{"formula": "monoclinic Cu2Pt5Ni2", "sg": "C2/m", "xc": "r²SCAN", "volume magnetization μ0M [T]": 0.31, "spin polarization P at the Fermi energy [%]": -51}